{"compound": "SrCaPd₂Sn₄ intermetallic", "space_group": "Amm2, no. 38", "method": "r2SCAN meta-GGA", "intensity reflection coefficient at 450 nm [%]": 51, "intensity reflection coefficient at 550 nm [%]": 49, "intensity reflection coefficient at 633 nm [%]": 47, "intensity reflection coefficient at 650 nm [%]": 47}
{"compound": "Sc₂Pd₃Sn₂ intermetallic", "space_group": "R3m, no. 160", "method": "r2SCAN meta-GGA", "ε2^inter(3 eV)": 12, "ε2^inter(5 eV)": 10}
{"compound": "Hf₈Ni₂₁ intermetallic", "space_group": "P1̄, no. 2", "method": "r2SCAN meta-GGA", "avg. Bader charge (Hf) [e]": 1.61, "avg. Bader charge (Ni) [e]": -0.61}
{"compound": "titanium rhodium germanide Ti₂Rh₃Ge", "space_group": "Cmmm, no. 65", "method": "r2SCAN meta-GGA", "titanium 3d occupation number per atom": 2.7, "DOS-weighted average of E − EF over occupied Ti 3d states [eV]": -2.82, "rhodium 4d occupation number per atom": 8.3, "DOS-weighted average of E − EF over occupied Rh 4d states [eV]": -3.40, "germanium 4s occupation number per atom": 1.4, "DOS-weighted average of E − EF over occupied Ge 4s states [eV]": -9.64}
{"compound": "yttrium copper manganese telluride YCuMnTe₃", "space_group": "Cmcm, no. 63", "method": "r2SCAN+rVV10", "⟨V_Bader⟩(Y) [Å³]": 16.0, "⟨V_Bader⟩(Cu) [Å³]": 14.8, "⟨V_Bader⟩(Mn) [Å³]": 15.9, "⟨V_Bader⟩(Te) [Å³]": 40.9}
{"compound": "Pd₈In₂Al intermetallic", "space_group": "Immm, no. 71", "method": "r2SCAN meta-GGA", "ε2^inter(3 eV)": 9.1, "ε2^inter(5 eV)": 4.8}
{"compound": "Zn₂GaAl₉ intermetallic", "space_group": "P4/mmm, no. 123", "method": "r2SCAN meta-GGA", "orbital-resolved DOS at EF for Zn 3d (eV⁻¹ per Zn atom)": 0.018, "orbital-resolved DOS at EF for Ga 4s (eV⁻¹ per Ga atom)": 0.087, "orbital-resolved DOS at EF for Ga 4p (eV⁻¹ per Ga atom)": 0.25, "orbital-resolved DOS at EF for Al 3p (eV⁻¹ per Al atom)": 0.23}
{"compound": "TmNi₃Ga₂ intermetallic", "space_group": "P6/mmm, no. 191", "method": "r2SCAN meta-GGA", "elastic stiffness C11 [GPa]": 229, "elastic stiffness C12 [GPa]": 88.9, "elastic stiffness C13 [GPa]": 97.1, "elastic stiffness C33 [GPa]": 279, "elastic stiffness C44 [GPa]": 66.4}